Computed values

1. a-HfO2 with a surface OH coverage of 6.7 per nm², MoCl5 adsorbed on a full inhibitor layer of ethanol (bound by EtOH + OH* → C2H5O* + H2O; 5.9 per nm²), 1.19 nm² cell: optB88-vdW//r²SCAN+rVV10 (remark: not checked against measurements; one patch of a glass that a learned potential made) molecular adsorption energy (negative if bound) -0.91 eV
2. clean platinum (111) surface, ordered monolayer of the thiol C11H24S (R-SH → RS* + ½ H2, R = undecyl), 4.28 molecules per nm², 2 per cell: BEEF-vdW on rev-vdW-DF2 geometries (remark: not checked against measurements) reaction energy per molecule (from the uncoated surface and the gas, negative if favourable) -1.79 eV, work function of the uncoated surface 5.92 eV
3. H-terminated Si(111) with one H per top-layer Si atom, etch step (*Si)SiBr3 + Br(g) → *Si• + SiBr4(g) (Br• breaking the last Si-Si back bond), 1.15 nm² cell: HSE06-D3(BJ)//r²SCAN+rVV10 with a CCSD(T) cluster correction (remark: not checked against measurements; its electronic state is in doubt) desorption energy of the gaseous product 0.52 eV
4. one Y atom on substrate-free monolayer 1H-WS2 with a W-centred vacancy including three of its first-shell S atoms (cut from the top face), where it lands from above: r²SCAN+rVV10 Bader charge of Y 1.70 e, Hirshfeld moment of Y 0.09 μB, net spin moment 1 μB, shortest Y-S distance 2.54 Å, shortest Y-W distance 3.03 Å
5. amorphous multicomponent oxide with In, Ga and Zn cations in a mole ratio of 4:2:3, Zn atom (bonded to 4 O at 1.89 to 2.09 Å), defect-free, quenched sample 1: DFT (r2SCAN) (remark: such values missed their lab check; a learned potential made the glass) quadrupole coupling C_Q of ⁶⁷Zn -25.2 MHz, field-gradient asymmetry η 0.76
6. the reaction CH2C(C)O* + O* → CHC(C)O* + OH* on Mo(321): rev-vdW-DF2 C-H distance in the transition state (breaking bond) 1.54 Å, H-O distance in the transition state (forming bond) 1.25 Å, magnitude of the transition state's imaginary frequency (rigid slab) 1527 cm-1, net Bader charge on the adsorbate in the transition state -2.77 e, zero-point correction to the forward barrier -0.13 eV
7. atomic N adsorbed on Ir(111) precovered with 3.9 C per nm², 1.03 nm² cell: RPBE//rev-vdW-DF2 (remark: the same calculation in rev-vdW-DF2 missed its lab check on clean surfaces; the search may have missed a lower arrangement of the layer) formation energy (against NH3(g) and H2(g)) 1.42 eV, change in adsorption energy from the clean surface (positive if weaker) 0.52 eV
8. a-Si4O5N2, one Kr atom, at one cell's lowest site, centred 3.17 Å from the nearest atom of the undisturbed glass, closest contact Kr to O 3.21 Å: r²SCAN on r²SCAN+rVV10 geometries (remark: not checked against measurements; a learned potential made the glass) solution energy (from the free gas, negative if bound) 0.01 eV
9. one Ti atom filling a single Si vacancy in the uppermost plane of the Co/Si-terminated CoSi (100) facet: RPBE on rescaled rev-vdW-DF2 geometries (remark: the same calculation in rev-vdW-DF2 missed its lab check on pure metals) segregation energy (from the like site 4.4 Å deep, negative if this site is favored) 0.00 eV
10. Si substituting for Mo at the coincidence interface of tetragonal MoSi2(110) with bcc Ta(110), most stable site, one antisite atom per 1.06 nm², matched at 3:7 surface cells, rotated by 24.7°, Ta strained by 1.4% and -3.1%: DFT (r2SCAN) (remark: an idealized interface, with no sites tried inside the Ta) shortest Si-Si distance from the antisite atom 2.47 Å, shortest Si-Ta distance from the antisite atom 2.66 Å, shortest Si-Mo distance from the antisite atom 2.90 Å, Bader charge of the Si antisite atom -0.25 e, Voronoi volume of the Si antisite atom 14.4 Å³
11. amorphous Ga-Zn oxide (Ga:Zn = 1:5), O atom (bonded to 4 Zn at 1.95 to 2.04 Å), defect-free, quenched sample 1: HSE06 on r²SCAN geometries (remark: such values missed their lab check; a learned potential made the glass) quadrupole coupling C_Q of ¹⁷O 1.92 MHz
12. gaseous AlMe(NMe2)2⁻, doublet, anion of: bis(dimethylamido)(methyl)aluminium: ωB97X-D3(BJ) (remark: the ion is at best metastable) Al-C distance (center to ligand) 2.007 Å, Al-N distance (center to ligand) 1.854 Å, smallest C-Al-N angle 109 degrees, largest C-Al-N angle 115 degrees, N-Al-N angle 106 degrees
13. gas-phase dissociation AuCl(PMe3) → Au(PMe3) + Cl: ωB97M-V//ωB97X-D3(BJ) (remark: not checked against measurements) bond dissociation energy at 0 K 4.72 eV
14. amorphous multicomponent oxide with In, Ga and Zn cations in a mole ratio of 2:1:1, O atom (bonded to 1 In, 1 Ga and 1 Zn; 3.50 Å from the defect) at interstitial H (charge +1; as a hydroxyl; nearest metals Zn at 2.4 Å, Ga at 2.5 Å, In at 2.6 Å, In at 2.7 Å and In at 2.7 Å): HSE06 on r²SCAN geometries (remark: such values missed their lab check; a learned potential made the glass) quadrupole coupling C_Q of ¹⁷O 3.04 MHz
15. Pca2₁ HfO2 with 3.12% Al on cation sites and 1.56% F on anion sites, stress-free, one quasi-random Hf31AlO63F cell, uniform polarization reversal with oxygen crossing the cation planes, through Pbcm: r²SCAN+rVV10 (remark: not checked against measurements) switching barrier 159.1 meV per formula unit, energy of the reversed state relative to the start, with the dopants left in place 0.0 meV per formula unit, spontaneous polarization (half the charge switched along c) 69.8 μC/cm²
16. beta-Si3N4 (P63/m), B on Si's site next to C on Si's site, in its lowest form at each charge: hybrid DFT (HSE06) (remark: the pair may not be bound; not checked against measurements) lowest principal value of the elastic dipole (positive if it expands the crystal) (charge -1, Fermi level at the valence band top) -30.4 eV, middle principal value of the elastic dipole (positive if it expands the crystal) (charge -1, Fermi level at the valence band top) -29.2 eV, highest principal value of the elastic dipole (positive if it expands the crystal) (charge -1, Fermi level at the valence band top) -28.2 eV